Simulation summary

amorphous mixed oxide of indium, gallium and zinc in the atomic proportions 2:1:1, In atom (bonded to 4 O and 1 H; to 6 O without the defect; 2.07 Å from the defect) at an O vacancy holding two H (charge +2; as one H on metal and a hydroxyl; the missing O was bonded to 1 In, 2 Ga and 1 Zn; nearest metals Ga at 1.7 Å, Zn at 2.0 Å, In at 2.2 Å, Ga at 2.9 Å and In at 3.8 Å)
functional: LAK on r2SCAN geometries
remark: such values missed their lab check, which had only other elements; a learned potential made the glass
quadrupole coupling C_Q of ¹¹⁵In: 197 MHz

amorphous In-Ga-Zn oxide (In:Ga:Zn = 3:1:1), In atom (bonded to 5 O and 1 H; to 6 O without the defect; 2.37 Å from the defect) at an O vacancy with one H 2.8 Å away (charge -1; as H on metal; the missing O was bonded to 3 In and 1 Ga; the metals nearest to the vacant site are Ga at 1.4 Å, In at 2.0 Å, In at 2.5 Å, In at 3.6 Å and Ga at 3.9 Å)
functional: LAK on r2SCAN geometries
remark: such values missed their lab check, which had only other elements; a learned potential made the glass; metals trap two of the electrons, and in HSE06 such forms are almost never as stable as charge +1
quadrupole coupling C_Q of ¹¹⁵In: -227 MHz

amorphous InZnO_x (In/Zn = 5/1), In atom (bonded to 6 O; 3.28 Å from the defect) at interstitial H (charge +1; as a hydroxyl; nearest metals Zn at 2.3 Å, Zn at 2.3 Å, In at 2.5 Å, In at 2.6 Å and In at 2.7 Å)
functional: r2SCAN
remark: such values missed their lab check, which had only other elements; a learned potential made the glass
quadrupole coupling C_Q of ¹¹⁵In: -148 MHz
field-gradient asymmetry η: 0.73

amorphous In-Ga-Zn oxide (In:Ga:Zn = 2:1:3), In atom (with a share of the trapped electrons; neighbours O at 2.15, 2.19, 2.24 and 2.24 Å; nearest metal Ga at 2.66 Å; 4.97 Å from the defect) at interstitial H (charge -1; as a hydroxyl; nearest metals Zn at 2.4 Å, Ga at 2.4 Å, In at 2.6 Å, In at 2.8 Å and Zn at 3.0 Å)
functional: LAK on r2SCAN geometries
remark: such values missed their lab check, which had only other elements; a learned potential made the glass; metals trap two of the electrons, and in HSE06 such forms are almost never as stable as charge +1; the sign means little, as η is near 1
quadrupole coupling C_Q of ¹¹⁵In: 244 MHz
field-gradient asymmetry η: 0.99

amorphous InGaO_x (In/Ga = 2/1), In atom (bonded to 5 O; 2.54 Å from the defect) at interstitial H (charge -1; as a hydroxyl; nearest metals In at 2.5 Å, In at 2.6 Å, In at 2.7 Å, Ga at 2.8 Å and Ga at 3.1 Å)
functional: r2SCAN
remark: such values missed their lab check, which had only other elements; a learned potential made the glass; metals trap two of the electrons, and in HSE06 such forms are almost never as stable as charge +1; includes a lasting rearrangement of the glass
quadrupole coupling C_Q of ¹¹⁵In: -256 MHz
field-gradient asymmetry η: 0.16

amorphous mixed oxide of indium, gallium and zinc in the atomic proportions 2:3:1, In atom (bonded to 4 O at 2.01 to 2.12 Å), melt-quench model no. 6, without defects
functional: r2SCAN
remark: such values missed their lab check, which had only other elements; a learned potential made the glass
quadrupole coupling C_Q of ¹¹⁵In: 203 MHz
field-gradient asymmetry η: 0.52

amorphous In-Ga-Zn oxide (In:Ga:Zn = 3:2:1), In atom (bonded to 5 O at 2.05 to 2.26 Å), defect-free, quenched sample 8
functional: r2SCAN
remark: such values missed their lab check, which had only other elements; a learned potential made the glass
quadrupole coupling C_Q of ¹¹⁵In: -140 MHz
field-gradient asymmetry η: 0.74

amorphous In-Ga oxide (In:Ga = 1:5), In atom (bonded to 6 O; to 5 O without the defect; 3.71 Å from the defect) at an O vacancy (charge 0; the missing O was bonded to 3 Ga; nearest metals Ga at 1.5 Å, Ga at 1.5 Å, Ga at 3.4 Å, Ga at 3.7 Å and Ga at 3.7 Å)
functional: LAK on r2SCAN geometries
remark: such values missed their lab check, which had only other elements; a learned potential made the glass; includes a lasting rearrangement of the glass
quadrupole coupling C_Q of ¹¹⁵In: 185 MHz

amorphous mixed oxide of indium, gallium and zinc in the atomic proportions 4:1:1, In atom (bonded to 5 O; 2.43 Å from the defect) at interstitial H (charge -1; as a hydroxyl; nearest metals In at 2.4 Å, Ga at 2.5 Å, In at 2.5 Å, In at 2.6 Å and Zn at 2.7 Å)
functional: HSE06 on r2SCAN geometries
remark: such values missed their lab check, which had only other elements; a learned potential made the glass; it may ionize in a larger cell; metals trap two of the electrons, and in HSE06 such forms are almost never as stable as charge +1; includes a lasting rearrangement of the glass
quadrupole coupling C_Q of ¹¹⁵In: -184 MHz

amorphous mixed oxide of indium, gallium and zinc in the atomic proportions 1:4:1, In atom (bonded to 6 O at 2.12 to 2.30 Å), melt-quench model no. 8, without defects
functional: r2SCAN
remark: such values missed their lab check, which had only other elements; a learned potential made the glass
quadrupole coupling C_Q of ¹¹⁵In: -200 MHz
field-gradient asymmetry η: 0.33

amorphous mixed oxide of indium, gallium and zinc in the atomic proportions 1:3:6, In atom (bonded to 6 O at 2.07 to 2.36 Å), melt-quench model no. 7, without defects
functional: r2SCAN
remark: such values missed their lab check, which had only other elements; a learned potential made the glass; the sign means little, as η is near 1
quadrupole coupling C_Q of ¹¹⁵In: 236 MHz
field-gradient asymmetry η: 0.99

amorphous In-Ga oxide (In:Ga = 1:2), In atom (bonded to 5 O; 2.71 Å from the defect) at interstitial H (charge +1; as a hydroxyl; nearest metals Ga at 2.4 Å, In at 2.6 Å, In at 2.7 Å, In at 3.0 Å and Ga at 3.1 Å)
functional: HSE06 on r2SCAN geometries
remark: such values missed their lab check, which had only other elements; a learned potential made the glass
quadrupole coupling C_Q of ¹¹⁵In: 208 MHz